Computed values

Crystal	Symmetry	System	Theory	Remark	ΔE_sub [eV]
Zr2SnSiO8	#119	Al replacing Si (Al_Si), 1 out of 4	PBE	-	2.3
YCoGa5	P4/mmm	Pd substituting for Co, 1 in 4	LDA	doubtful: it includes the strain energy of another functional's geometry	-0.1
TiTaAl6	#123	Sn replacing Al (Sn_Al) (next to 8 Al, 2 Ta and 2 Ti), 1 out of 24	PBEsol	-	0.5
Si5C	#119	Co replacing Si (Co_Si) (site 2 of 3), 1 out of 45	PBEsol	-	-0.2
Si2GeSn	#115	As replacing Sn (As_Sn), 1 out of 8	revTPSS	-	0.3
PtS2	P-3m1	Cl substituting for S, under -0.8% of biaxial strain in the (0001) plane, 1 in 18	MACE-MPA-0+D3(BJ) (machine-learned potential)	-	0.4
GaAl2Sb2As	Cm	Sn substituting for Al, 1 in 10	r2SCAN	doubtful	1.3
MoNiP	P-62m	Cu substituting for Ni, 1 in 9	PBEsol	-	1.1
GaAlN2	#160	Cd replacing Al (Cd_Al), 1 out of 7	PBE	doubtful: it includes the strain energy of another functional's geometry	5.3
In6P5As	#1	Se replacing P (Se_P) (site 4 of 5), 1 out of 10	MS2	doubtful: it includes the strain energy of another functional's geometry	0.2
ScTaO4	#15	Ti replacing Sc (Ti_Sc), 1 out of 4	r2SCAN	-	2.4
SiGe	#156	Bi replacing Ge (Bi_Ge) (site 5 of 6), 1 out of 18	PW91	doubtful: it includes the strain energy of another functional's geometry	1.5